Sr5Sn2Ge (I4/mcm) was studied in DFT (r2SCAN), where its formation energy equals -0.68 eV per atom.